{"formula": "rhombohedral LaAlO₃", "sg": "R3̄c", "case": "in the DyAlO₃ lattice", "xc": "DFT (PBE)", "⟨d_NN⟩ [Å]": 1.998, "mean bond length between the La site and its 3 nearest neighbours [Å]": 2.493}
{"formula": "HfWTi2O8", "sg": "Pmmm", "case": "+1.6% biaxial strain in the (001) plane", "xc": "DFT (PBEsol)", "cell length a [Å]": 3.065, "b-axis length [Å]": 6.707, "c-axis length [Å]": 6.683, "theoretical density [g cm⁻³]": 7.084, "⟨d_NN⟩ [Å]": 2.003, "distance from tungsten to the closest atom in its first coordination shell [Å]": 1.979}